First-principles data

amorphous indium gallium zinc oxide with an atomic ratio of In:Ga:Zn = 2:3:1, O atom (bonded to 2 In and 1 Ga; 2.91 Å from the defect) at an O vacancy with one H 4.2 Å away (charge -1; as H on metal; the missing O was bonded to 2 In and 2 Ga; the metals nearest to the vacant site are In at 1.6 Å, Zn at 1.8 Å, Ga at 1.9 Å, Ga at 3.1 Å and Ga at 3.6 Å) by HSE06 on r2SCAN geometries (remark: such values missed their lab check; a learned potential made the glass; it may ionize in a larger cell; metals trap two of the electrons, and in HSE06 such forms are almost never as stable as charge +1) → quadrupole coupling C_Q of ¹⁷O 5.32 MHz
wurtzite ZnO (space group P63mc), Au on Zn's site, charge +1, Au relaxed off the site, no free-carrier scattering, 1e20 defects/cm³ by HSE06 (partly with r2SCAN force constants) + T-matrix and Boltzmann transport (remark: the same calculation in r2SCAN missed its lab check on dopants that give free carriers; the defect's scattering is probably a little low; the longest shear waves are probably too slow) → mean phonon-defect scattering rate from the force-constant change alone (0.5 THz) 0.025 ns⁻¹, mean phonon-defect scattering rate from the force-constant change alone (1 THz) 0.35 ns⁻¹
3C-silicon carbide, Ti atom occupying a C lattice site, charge state +1, 1 unpaired electron, off-center Ti, resembling a vacancy-interstitial pair, phonon-carrier scattering neglected by HSE06 (partly with r2SCAN force constants) + T-matrix and Boltzmann transport (remark: the same calculation in r2SCAN missed its lab check on dopants that give free carriers; the defect's scattering is probably a little low; leaves out scattering by the defect's spin or reorientation; may not be converged in the phonon mesh; rough, as it's largely extrapolated to long waves; from a small supercell, whose images affect the defect strongly) → lattice thermal conductivity at 300 K (1e21 defects/cm³) 76.2 W/(m K)
V_O–Cl complex near the a-SiO2/a-InGaZnO4 interface, 5.6 Å deep in a-SiO2, measured from interface 1 by HISS (remark: one site in one model; a lower state of another sort isn't counted; not checked against measurements) → passivation reaction energy (negative if exothermic) exchanging atoms with Cl2 molecules (Fermi level at mid-gap of amorphous InGaZnO4) -1.38 eV, passivation reaction energy (negative if exothermic) from HCl, releasing 1/2 H2 (Fermi level at mid-gap of amorphous InGaZnO4) -0.36 eV
SiH2I2 adsorbed on Si-terminated NiSi2(111) precovered with 7.8 Cl per nm², 1.15 nm² cell by rev-vdW-DF2 (remark: this method missed its lab check on clean surfaces) → adsorption energy (negative if bound) -0.33 eV, change in adsorption energy from the clean surface (positive if weaker) 0.22 eV
rocksalt magnesia, defect pair of a Sc atom occupying a Mg lattice site and a Mg vacancy, charge -1, atom: O with 5 Mg at 1.98 to 2.05 Å, 2.2 Å from the defect by PBEsol ΔSCF on r2SCAN geometries (remark: such values missed their lab check) → core-level O 1s binding-energy shift (relative to the perfect crystal) -1.10 eV
bare Cu(100), ordered monolayer of the amine C6H7N (R-NH2 → RNH2*, R = phenyl), 5.26 molecules per nm², 2 per cell by rev-vdW-DF2 (remark: this kind of calculation missed its lab check; such changes were mostly too negative; not every molecule is bonded to the surface) → change in work function on coating -1.57 eV
cubic ZnS (F-43m) doped with In on 6.25% of the Zn sites (1.6×10²¹ cm⁻³), non-SOC calculation, ordered array of neutral impurities, host at its undoped r2SCAN lattice constants by HSE06 on r2SCAN geometries (remark: not checked against measurements) → shift of the valence band edge on doping (aligned at the host's cores) 0.012 eV, spectral weight kept by the valence band edge 96 %, share of the valence band edge on In 0.8 %, spin splitting of the valence band edge (minority minus majority) 0.041 eV
Ge on W's site in amorphous W64B20N16, mean over sites by RPBE on r2SCAN geometries (remark: not checked against measurements; a learned potential made the glass; only 2 sites gave a value; sites were chosen for an easy hop of the host's atom) → binding energy to a neighbouring W vacancy (positive if they attract) 0.35 eV, barrier to hop into a neighbouring W vacancy 0.26 eV, activation energy of the vacancy hop relative to W's own (barrier difference less binding) -0.80 eV
zinc-blende InP (space group F-43m), Be on In's site next to a vacancy of P, charge +2, C3v symmetry, local vibrational mode: the 2nd highest of 4 found about its light atoms by r2SCAN (remark: the defect has a further local mode, which wasn't calculated; further local modes may be missing; less sure, as it changed much with one k-point; may lie within the host's longitudinal optical band) → harmonic wavenumber 350 cm-1
amorphous HfO2 on an amorphous In3GaZn2O8 substrate, O atom (bonded to 2 Zn at 1.99 to 2.04 Å, 1 Hf at 2.12 Å and 1 In at 2.22 Å; 2.8 Å from the defect's centre; 1.1 Å into the amorphous In3GaZn2O8 from the interface) at an O vacancy with added NH (charge 0; 0.1 Å into the amorphous In3GaZn2O8 from the interface) in a stack by HSE06 ΔSCF (remark: atoms' shifts narrowly missed their lab check; one small model of the interface; a lower structure may be missing) → core-level O 1s binding-energy shift (relative to the same atom without the defect) -0.02 eV
amorphous Ga-Zn mixed oxide with a molar Ga-to-Zn ratio of 5:1, Ga atom (bonded to 5 O; 2.59 Å from the defect) at an O vacancy (charge +2; the missing O was bonded to 3 Ga; nearest metals Ga at 2.6 Å, Ga at 2.7 Å, Ga at 2.8 Å, Ga at 3.0 Å and Ga at 3.4 Å) by HSE06 on r2SCAN geometries (remark: such values missed their lab check; a learned potential made the glass) → quadrupole coupling C_Q of ⁷¹Ga 35.6 MHz
amorphous Ga-Zn mixed oxide with a molar Ga-to-Zn ratio of 2:1, Ga atom (with a share of the trapped electrons; neighbours O at 1.85, 1.89 and 1.91 Å; nearest metal Ga at 2.44 Å; 1.5 Å from the defect) at an O vacancy (charge 0; the missing O was bonded to 2 Ga and 1 Zn; nearest metals Ga at 1.2 Å, Ga at 1.5 Å, Zn at 2.7 Å, Ga at 3.5 Å and Zn at 3.6 Å) by r2SCAN (remark: such values missed their lab check; a learned potential made the glass; includes a lasting rearrangement of the glass) → quadrupole coupling C_Q of ⁷¹Ga -21.6 MHz, field-gradient asymmetry η 0.36
structurally rearranged amorphous Si3N4 surface bearing NH2 and NH groups, one impact of a neutral 25 eV O atom, incidence along the surface normal, lateral distance 1.12 Å to the N atom 4.2 Å below the top and 0.41 Å to the Si atom 5.2 Å below the top, slab temperature 0 K, at peak projectile force by r2SCAN molecular dynamics (remark: one trajectory, not a mean; a learned potential made the glass) → force on the projectile 68.4 eV/Å, distance from the projectile to the nearest Si atom 1.15 Å, depth of the projectile (below the host's highest atom, negative above it) 4.28 Å, kinetic energy of the projectile 7.20 eV
baddeleyite-type hafnium dioxide, defect pair of a Sc atom occupying a Hf lattice site and a Si atom occupying a Hf lattice site, charge 0, spin 1/2, about C1 symmetry, nucleus: Hf with 7 O at 2.02 to 2.33 Å, 3.54 Å from the atom with the most spin by r2SCAN on HSE06 geometries (remark: a lower, rearranged state exists) → net spin on the atom (in its Voronoi cell) -0.001 electrons
cubic diamond (carbon), substitutional Gd atom, electrically neutral, paramagnetic with 1 unpaired e⁻ by r2SCAN (remark: the force constants are rough; its structure depends on the supercell's size) → stretching force constant between Gd and C (the 2 nearest C) 26.9 eV/Å², stretching force constant between Gd and C (the 3rd nearest C) 26.4 eV/Å², stretching force constant between Gd and C (the 4th nearest C) 25.1 eV/Å²
elementary step RuCl2(CO)3* + Al* → RuCl(CO)3* + AlCl* on Ru(0001) by harmonic transition-state theory on RPBE//rev-vdW-DF2 (remark: a ligand is bound by another atom than usual) → log10 of the backward rate constant in s⁻¹ (300 °C, per site at unit coverages) 0.4
diamond cubic silicon, defect pair of a substitutional Sn atom and a substitutional Zn atom, spin magnetic moments of 1 and 0 μB in charge states -1 and -2, respectively by DD-r2SCAN (remark: such values missed their lab check) → relaxation energy (charge -1, from the geometry of charge -2) 0.13 eV, Huang Rhys factor (charge -1, from the geometry of charge -2) 5.7, effective phonon energy (charge -1, along the -1/-2 configuration coordinate) 23 meV, relaxation energy (charge -2, from the geometry of charge -1) 0.14 eV, Huang Rhys factor (charge -2, from the geometry of charge -1) 5.6, effective phonon energy (charge -2, along the -1/-2 configuration coordinate) 24 meV
atomic H on AlCl-precovered (4.9 nm⁻²) Al/Rh-terminated RhAl(110), A = 1.01 nm² by r2SCAN+rVV10//rev-vdW-DF2 (remark: the same calculation in rev-vdW-DF2 missed its lab check on clean surfaces) → formation energy (against H2(g)) -0.46 eV, change in adsorption energy from the clean surface (positive if weaker) 0.14 eV
vapor-phase conversion of Pt(CH3)2(CO)2 into Pt(C2H5)(CH3)2I(CO)2 via CH3CH2I oxidative addition by r2SCAN-D4//ωB97X-D3(BJ) (remark: the same calculation in ωB97M-V missed its lab check on transition metals' reaction enthalpies) → reaction enthalpy at 298 K -7.8 kJ/mol
post-reactive complex for Ta(CH3O)5 + SiH4 → Ta(CH3O)4(SiH3) + CH3OH (silylation, gas phase), in the singlet electronic state by PBE0-D3(BJ)//ωB97X-D3(BJ) (remark: not checked against measurements) → enthalpy at 298 K relative to the separated reactants 66.2 kJ/mol
aqueous [VO(C3H2O4)(H2O)3], distorted octahedral, doublet, ligand bound by 2 carboxyl O; ligand, in any protonation state: malonate by B3LYP-D4/C-PCM with no outer waters → shortest bond length from V to the ligand's carboxyl O 1.946 Å, longest bond length from V to the ligand's carboxyl O 1.951 Å, bond length from V to oxo 1.589 Å, shortest bond length from V to water 2.093 Å, longest bond length from V to water 2.330 Å
sphalerite-type cadmium telluride, Pd atom occupying a Cd lattice site, spin magnetic moments of 3 and 2 μB in charge states +1 and 0, respectively by r2SCAN → mass-weighted displacement ΔQ between the charge states (+1/0) 4.86 amu^½ Å, largest displacement of an atom between the charge states (+1/0) 0.16 Å
hydroxylated rutile SnO2(110), with 4.7 terminal OH and 4.7 bridging OH per nm², ordered monolayer of the silanetriol C18H40O3Si (O-H* + R-Si(OH)3 → O-Si(OH)2R* + H2O, R = octadecyl), 4.66 molecules/nm², 2 per cell by r2SCAN+rVV10 on rev-vdW-DF2 geometries (remark: this kind of calculation missed its lab check; sensitive to the slab's thickness; such changes were mostly too negative; the silanes aren't cross-linked) → change in work function on coating (the step in the vacuum level, with no band bending) 0.12 eV